Calculated properties

monoclinic CsCdRuCl6 (C2) | r2SCAN+rVV10 | Js 0.042 T
cubic TiRuRhSn (F-43m) | r²SCAN | Js 0.19 T | P(EF) 97 %
monoclinic MnBr4 (C2/c) | r2SCAN+U+rVV10 | Js 0.26 T | P(EF) 95 %
monoclinic Li4Cu3O6 (Cm) | r²SCAN | Js 0.089 T | P(EF) 100 %
monoclinic EuAl2Br8 (P2/c) | r2SCAN+rVV10 | Js 0.23 T
PaNp2S3 (C2/m) | r²SCAN | Js 0.31 T | P(EF) -10 %
rhombohedral SrEuPBr (R3m) | r2SCAN+rVV10 | Js 0.68 T | P(EF) 97 %
rhombohedral Rb2Ni3RhF12 (R-3m) | r2SCAN+U | Js 0.22 T | P(EF) 100 %
monoclinic RbK2Cu2Cl6 (C2/m) | r2SCAN+U+rVV10 | Js 0.037 T | P(EF) -100 %
Ce2Zn5Sn (Cmcm) | r²SCAN | Js 0.15 T | P(EF) 31 %
Co2Te (Cmcm) | r2SCAN+rVV10 | Js 0.68 T | P(EF) -25 %
tetragonal La9MgIn2 (P4/mmm) | r²SCAN | Js 0.020 T | P(EF) 11 %
orthorhombic NiPt2 (Cmcm) | r²SCAN | Js 0.42 T | P(EF) -48 %
orthorhombic Ba2CdUS5 (Cmc2_1) | r2SCAN+rVV10 | Js 0.097 T
triclinic SrCa7Mn6Ti2O22 (P1) | r2SCAN+U | Js 0.37 T | P(EF) 100 %
orthorhombic La3Ir (Pnma) | r²SCAN | Js 0.058 T | P(EF) 2 %